Simulation summary

LiBSe2 (space group Cm) by PET-OMat-S (machine-learned potential) => frequency of the lowest Γ-point optical mode (negative values denote imaginary frequencies) 32.91 cm^-1
WSiGe (space group P3212), ε_[0001] = -0.75%, uniaxial by r2SCAN meta-GGA => frequency of the lowest Γ-point optical mode (negative values denote imaginary frequencies) 129.7 cm^-1
Sn3Ag2Au3Pd4 (space group P-3m1) by PET-OMat-S (machine-learned potential) => frequency of the lowest Γ-point optical mode (negative values denote imaginary frequencies) 23.25 cm^-1
CrMoCSi (space group R3m) by SevenNet-l3i5 (machine-learned potential) => frequency of the lowest Γ-point optical mode (negative values denote imaginary frequencies) 108.6 cm^-1
Pb3CuZr5 (space group P63/mcm), at 0.5 gigapascals by MACE-MPA-0 (machine-learned potential) => frequency of the lowest Γ-point optical mode (negative values denote imaginary frequencies) 26.11 cm^-1
AuAgTe (space group Cmcm), ε_[001] = -1.5%, uniaxial by DFT (PBEsol) => frequency of the lowest Γ-point optical mode (negative values denote imaginary frequencies) 22.64 cm^-1
FeCdO2 (space group P4/mmm) by DFT-LDA => frequency of the lowest Γ-point optical mode (negative values denote imaginary frequencies) 121.4 cm^-1
NbPb2LaO6 (space group Pmm2) by SevenNet-l3i5 (machine-learned potential) => frequency of the lowest Γ-point optical mode (negative values denote imaginary frequencies) -129.8 cm^-1
PtZrGe (space group F-43m) by DFT (PBEsol) => frequency of the lowest Γ-point optical mode (negative values denote imaginary frequencies) 177.6 cm^-1, mean electronic dielectric constant ε∞ 17.24
stannous fluoride (space group P42/mnm) by DFT (PBEsol) => frequency of the lowest Γ-point optical mode (negative values denote imaginary frequencies) -142.0 cm^-1, mean electronic dielectric constant ε∞ 3.774, static refractive index n(0) averaged over directions 1.943
Sn5C3Ge2 (space group R3m) by PET-OMAD-S (machine-learned potential) => frequency of the lowest Γ-point optical mode (negative values denote imaginary frequencies) 21.51 cm^-1
ordered Ta0.5Nb0.5P (space group Pmm2) by MACE-MPA-0 (machine-learned potential) => frequency of the lowest Γ-point optical mode (negative values denote imaginary frequencies) 106.0 cm^-1
SnSe2, sheet, on the lattice of ZrSe2 by optB88-vdW => frequency of the lowest Γ-point optical mode (negative values denote imaginary frequencies) 110.9 cm^-1
pyrargyrite (Ag3SbS3) (space group R3c), at 1.5 GPa by DFT (PBE) => frequency of the lowest Γ-point optical mode (negative values denote imaginary frequencies) 17.78 cm^-1
Zn2SiGeSb4 (space group Pc) by MACE-MPA-0 (machine-learned potential) => frequency of the lowest Γ-point optical mode (negative values denote imaginary frequencies) 36.93 cm^-1
Ni4MgS6 (space group R-3) by DFT (PBEsol) => frequency of the lowest Γ-point optical mode (negative values denote imaginary frequencies) 125.3 cm^-1
K2TaNbO6 (space group P4/mmm) by r2SCAN+SOC => frequency of the lowest Γ-point optical mode (negative values denote imaginary frequencies) -192.2 cm^-1
platinum(II) sulfide (space group P42/mmc), (001) in-plane biaxial strain of +1.5% by PET-MAD-S 1.6 (machine-learned potential) => frequency of the lowest Γ-point optical mode (negative values denote imaginary frequencies) 106.5 cm^-1
CaSr2O3 (space group P-3m1), (0001) in-plane biaxial strain of +1.2% by DFT (PBE) => frequency of the lowest Γ-point optical mode (negative values denote imaginary frequencies) 91.84 cm^-1, mean electronic dielectric constant ε∞ 3.812, static refractive index n(0) averaged over directions 1.952, refractive index difference ne − no -0.008
MgZn5Se6 (space group P3m1) by SevenNet-0 (machine-learned potential) => frequency of the lowest Γ-point optical mode (negative values denote imaginary frequencies) 28.99 cm^-1
ordered AlP0.5Sb0.5 (space group P3m1), ε_[11-20] = -0.5%, uniaxial by PET-OMAD-S+D3(BJ) (machine-learned potential) => frequency of the lowest Γ-point optical mode (negative values denote imaginary frequencies) 61.05 cm^-1
Zr3Ge3N8 (space group R-3m) by SevenNet-0 (machine-learned potential) => frequency of the lowest Γ-point optical mode (negative values denote imaginary frequencies) 130.1 cm^-1
TaPbAsO6 (space group P312) by DFT (PBE) => frequency of the lowest Γ-point optical mode (negative values denote imaginary frequencies) 44.47 cm^-1, mean electronic dielectric constant ε∞ 4.917, static refractive index n(0) averaged over directions 2.217
Ni3PdGeSi3 (space group Pm) by SevenNet-l3i5 (machine-learned potential) => frequency of the lowest Γ-point optical mode (negative values denote imaginary frequencies) 106.5 cm^-1
cobalt phosphorus trisulfide (space group C2/m) by rVV10 (remark: doubtful: differences from other cells or methods may come from unequal k-meshes, smearings or other settings) => frequency of the lowest Γ-point optical mode (negative values denote imaginary frequencies) 96.29 cm^-1
AlSc2LaO6 (space group Pmn21) by MACE-MPA-0 (machine-learned potential) => frequency of the lowest Γ-point optical mode (negative values denote imaginary frequencies) -59.07 cm^-1
AlB5As6 (space group Amm2) by GFN1-xTB (tight binding) => frequency of the lowest Γ-point optical mode (negative values denote imaginary frequencies) -264.4 cm^-1
lanthanum lutetium oxide (space group P3m1), ε_[0001] = +0.8%, uniaxial by DFT (PBE) => frequency of the lowest Γ-point optical mode (negative values denote imaginary frequencies) 92.74 cm^-1, mean electronic dielectric constant ε∞ 4.489
boron nitride (space group P63/mmc), (0001) in-plane biaxial strain of +0.5% by rVV10 => frequency of the lowest Γ-point optical mode (negative values denote imaginary frequencies) 35.79 cm^-1
GaBP2 (space group P-4m2) by r2SCAN+D3(BJ) => frequency of the lowest Γ-point optical mode (negative values denote imaginary frequencies) 175.4 cm^-1
ThCr2Si2-type Co2LaSi2 by DFT (PBE) => frequency of the lowest Γ-point optical mode (negative values denote imaginary frequencies) 148.0 cm^-1
magnesium orthotitanate (space group P-3m1), lattice parameters set to Mg2SiO4 values by DFT (PBEsol) => frequency of the lowest Γ-point optical mode (negative values denote imaginary frequencies) 95.54 cm^-1